DFT results

[r2SCAN meta-GGA] (011) GaTh2Hf3N3 surface (space group Cmcm): surface energy = 1.7 J/m²
[HSE06 hybrid DFT] Fe2O3 (ferric oxide) (space group C2/m): largest atomic moment = 3.96 μB, magnetisation = 0.00 T, lead of parallel spins over the best other order = -245 meV per magnetic atom [observed: Fe2O3 (maghemite): saturation magnetisation 0.478 T (300 K); Fe2O3 (α, corundum, R-3c): ordered moment 5 μB (for Fe, approximate, neutron diffraction)]
[r2SCAN meta-GGA] RhPO4 (rhodium phosphate) (space group Imma), (110)-oriented surface (remark: may be polar): surface energy = 1.2 J/m²
[r2SCAN+U] MnTi2O6 (space group Pnnm): largest atomic moment = 2.62 μB, magnetisation = 0.00 T, lead of parallel spins over the best other order = -2 meV per magnetic atom
[r2SCAN's bands with HSE06's correction to the gap (without spin-orbit coupling)] Pr2SeS2 (space group Pnma), temperature: 300, doping: 20 (remark: 4f levels left out): theoretical band gap of the bands used, negative for an overlap = 1.18 eV
[r2SCAN+rVV10] TeS2 (space group P-3m1), (0001) surface: surface energy = 0.2 J/m²
[r2SCAN meta-GGA] Ca4Re25 (space group I-43m): density = 17.32 g/cm³, energy above competing phases = 142 meV/atom, cohesive energy = 6.65 eV/atom, states at Fermi level = 0.65 per eV per atom
[HSE06 hybrid DFT] Zn6PtO8 (space group Fm-3m): energy of formation = -1.2 eV per atom
[the study of adsorption in HSE06 (starting from r2SCAN+rVV10's structures)] (001) KPtVS4 surface (space group P42/mnm), slab: large: adsorption energy of H by HSE06 = 0.30 eV
[r2SCAN meta-GGA] HgZnGa3As3Se2 (space group Cm): volume = 24 Å³ per atom
[r2SCAN meta-GGA] CuTl2Pb2 (space group P4bm): bulk modulus = 41 GPa
[r2SCAN+rVV10] (001) Y5Te4Se4 surface (space group P2/m): work function = 6.6 eV
[r2SCAN meta-GGA] Ti3VReNiO (space group I41md) (remark: the magnetic order is undecided): net moment = 0.1 μB per atom
[r2SCAN+U] Al2WO6 (space group P42/mnm), neutral O vacancy: change of the net moment by a vacancy = 2 μB
[r2SCAN+rVV10] KRh6Ga4Te2 (space group P4/mmm): shear modulus = 38 GPa, Young's modulus = 98 GPa
[r2SCAN meta-GGA] CsPt5SnTe2 (space group Cmmm): bulk modulus = 48 GPa
[r2SCAN meta-GGA] BaRh8Ga6Bi2 (space group Immm): energy of formation = -0.7 eV per atom
[r2SCAN meta-GGA] Ti4Hg2InC3 (space group P3m1): volume = 15 Å³ per atom
[r2SCANh] IrTa7Nb7ReO40 (space group Cm): theoretical band gap with spin-orbit coupling = 1.78 eV, energy above competing phases = 92 meV/atom
[r2SCAN+rVV10] In2GaTe3 (space group P-3m1): energy of formation = -0.4 eV per atom
[r2SCAN+rVV10] CaAgSF (space group Pccm): energy of formation = -2.3 eV per atom
[r2SCAN+rVV10] Tl6W2TeO18 (space group P3): volume = 13 Å³ per atom
[r2SCAN meta-GGA] HfNb3Re2B4 (space group Amm2), (120) surface: surface energy = 3.4 J/m²
[HSEsol] Hf2N2Te (space group P42/mmc): volume = 19 Å³ per atom
[r2SCAN+rVV10] Mg5Bi2Te2 (space group P42/nmc): energy of formation = -0.6 eV per atom
[r2SCAN meta-GGA] CaHg2O2 (space group C2/m): mean surface energy of the equilibrium shape = 0.49 J/m², share of the equilibrium shape on its main form of face = 30 %, flatness of the equilibrium shape = 1.07, elongation of the equilibrium shape = 3.14, sphericity of the equilibrium shape = 0.75, formation energy of a 5 nm particle = -1.417 eV per atom
[r2SCAN+D4] MoTe2 (space group P21/m): shear modulus = 16 GPa, Young's modulus = 43 GPa
[r2SCAN meta-GGA] ZrSiN (space group P4/nmm): net moment = 0.0 μB per atom
[r2SCAN meta-GGA] Pd6InBi11 (space group Cm): shear modulus = 18 GPa, Young's modulus = 48 GPa
[r2SCAN meta-GGA] Mg10GeTe12 (space group P3), interstitial Ag (remark: in a cell of 23 atoms): volume that one added Ag atom takes up = 20.6 Å³
[r2SCAN+rVV10] W3Mo2O15 (space group Cc): volume = 13 Å³ per atom
[r2SCAN meta-GGA] PdTi39N40 (space group I4): theoretical band gap = 0.0 eV